Within PW6B95-D3(BJ)//ωB97X-D3(BJ), the reactant complex of the gas-phase oxidative addition Rh(EtCp) + H2O → RhH(EtCp)(OH) (triplet) (remark: not checked against measurements) is found to have a 298 K enthalpy referenced to the isolated reactants of -51.5 kJ/mol.
an intermediate of the gas-phase ligand exchange YCp3 + Al(CH3)3 → Y(CH3)Cp2 + Al(CH3)2Cp (singlet spin state, old bonds retained alongside the new) was studied in ωB97M-V//ωB97X-D3(BJ) (remark: not checked against measurements), where its 298 K enthalpy referenced to the isolated reactants equals -32.6 kJ/mol.
Within PW6B95-D3(BJ)//ωB97X-D3(BJ), the post-reactive complex for WH(O)2Cl + AlH3 → WH2(O)2 + AlH2Cl (ligand exchange, gas phase) (calculated as a singlet) (remark: not checked against measurements) is found to have a 298 K enthalpy referenced to the isolated reactants of -162.4 kJ/mol.
the product complex of the gas-phase ligand exchange TaH(CH3)2Cl2 + BH3 → TaH2(CH3)Cl2 + BH2CH3 (singlet) was studied in PW6B95-D3(BJ)//ωB97X-D3(BJ) (remark: not checked against measurements), where its 298 K enthalpy referenced to the isolated reactants equals -175.7 kJ/mol.
Within r2SCAN-D4//ωB97X-D3(BJ), the pre-reaction complex of the gas-phase ligand exchange RhCl3 + GeH4 → RhHCl2 + GeH3Cl (calculated as a singlet) (remark: not checked against measurements; a ground state's spin is unsure) is found to have a 298 K enthalpy referenced to the isolated reactants of -66.4 kJ/mol.
Within ωB97M-V//ωB97X-D3(BJ), an intermediate formed when HfCl4 undergoes gas-phase ligand exchange with Ga(CH3)3 to yield Hf(CH3)Cl3 and Ga(CH3)2Cl (singlet, containing both reactant and product bonds, off the reaction pathway) (remark: not checked against measurements) is found to have a 298 K enthalpy referenced to the isolated reactants of -39.3 kJ/mol.
the prereactive complex in the gas-phase abstraction reaction of Cl atoms with IrH(PF3)4 forming Ir(PF3)4 and HCl (calculated as a doublet) was studied in ωB97M-V//ωB97X-D3(BJ) (remark: not checked against measurements; strong spin-orbit coupling is left out), where its 298 K enthalpy referenced to the isolated reactants equals -107.2 kJ/mol.
an intermediate of the gas-phase protolysis HfI4 + (CH3)2NNH2 → Hf(CH3N(CH3)NH)I3 + HI (singlet spin state, no reacting bonds other than H–N (old) and Hf–N (new)) was studied in ωB97M-V//ωB97X-D3(BJ) (remark: not checked against measurements), where its 298 K enthalpy referenced to the isolated reactants equals -7.0 kJ/mol.
Within PW6B95-D3(BJ)//ωB97X-D3(BJ), the reactant adduct in the vapor-phase protolysis step WBr4F + HF → WBr3F2 + HBr (calculated as a doublet) (remark: not checked against measurements; strong spin-orbit coupling is left out) is found to have a 298 K enthalpy referenced to the isolated reactants of -22.8 kJ/mol.
Within PBE0-D3(BJ)//ωB97X-D3(BJ), an intermediate of the gas-phase protolysis PtHF5 + H2 → PtH2F4 + HF (triplet, whose only reacting bonds are the old Pt-F and the new H-F) (remark: not checked against measurements; a species has a lower, rearranged form; strong spin-orbit coupling is left out) is found to have a 298 K enthalpy referenced to the isolated reactants of -127.2 kJ/mol.
Within PW6B95-D3(BJ)//ωB97X-D3(BJ), the product complex of the gas-phase abstraction Si(CH3)3(N(CH3)2) + F → Si(CH2)(CH3)2(N(CH3)2) + HF (calculated as a doublet) (remark: not checked against measurements) is found to have a 298 K enthalpy referenced to the isolated reactants of -184.8 kJ/mol.
Within r2SCAN-D4//ωB97X-D3(BJ), the reactant complex of the gas-phase ligand exchange Ir(CH2CHCHCH2)Cp + Al(CH3)3 → Ir(CH2CHCHCH2)(CH3) + Al(CH3)2Cp (calculated as a singlet) (remark: not checked against measurements) is found to have a 298 K enthalpy referenced to the isolated reactants of -52.0 kJ/mol.
Within r2SCAN-D4//ωB97X-D3(BJ), the reactant complex of the gas-phase protolysis Zr(OH)3Cl + H2O → Zr(OH)4 + HCl (singlet) (remark: not checked against measurements) is found to have a 298 K enthalpy referenced to the isolated reactants of -57.2 kJ/mol.
the product complex of the gas-phase ligand exchange VOCl3 + Al(N(CH3)2)3 → VO(N(CH3)2)Cl2 + Al(N(CH3)2)2Cl (singlet) was studied in r2SCAN-D4//ωB97X-D3(BJ) (remark: not checked against measurements), where its 298 K enthalpy referenced to the isolated reactants equals -214.0 kJ/mol.
Within PW6B95-D3(BJ)//ωB97X-D3(BJ), the reactant complex of the gas-phase ligand exchange Cu(iPr-amd) + TiCl4 → CuCl + Ti(iPr-amd)Cl3 (singlet; iPr-amd: N,N'-diisopropylacetamidinate) (remark: not checked against measurements) is found to have a 298 K enthalpy referenced to the isolated reactants of -107.4 kJ/mol.
the prereactive complex in the gas-phase abstraction reaction of O atoms with Pt(CH3)2(CO)2 forming Pt(CH2)(CH3)(CO)2 and OH (triplet state) was studied in ωB97M-V//ωB97X-D3(BJ) (remark: not checked against measurements), where its 298 K enthalpy referenced to the isolated reactants equals -42.7 kJ/mol.